We ran HSE06 on r²SCAN geometries on a Zn atom (neighbours O at 1.95, 1.98, 1.98 and 1.99 Å; H at 1.94 Å; nearest metal Ga at 2.95 Å; 1.94 Å from the defect) at interstitial H (charge 0; as H on metal; nearest metals Zn at 1.8 Å, Zn at 1.9 Å, Ga at 2.5 Å, Zn at 2.8 Å and Ga at 3.2 Å) in amorphous InGaZnO4 generated with a cooling rate of 3 K/ps (remark: a learned potential made the glass; the structure isn't a minimum in HSE06; this form is never the stable one in HSE06) and found that its l = 0 component of the spin population in the atom's PAW augmentation sphere is -0.006 electrons, its p-orbital spin population in the atom's PAW sphere is 0.001 electrons and its atomic d spin population ρd within the PAW radius is 0.044 electrons.